DFT results

Compound, Functional, Remark, log10 of the thermal desorption rate constant k_des in s⁻¹ at 200 °C, log10 of the thermal desorption rate constant k_des in s⁻¹ at 300 °C, log10 of the thermal desorption rate constant k_des in s⁻¹ at 400 °C
CH3CH(CH3)CH3 adsorbed on the Ru (0001) facet, detailed balance with unit sticking on rev-vdW-DF2, this method missed its lab check on binding energies, 9.8, 10.7, 11.3
N2O adsorbed on the Ni (111) facet, detailed balance with unit sticking on rev-vdW-DF2, this method missed its lab check on binding energies, 10.2, 11.3, 12.0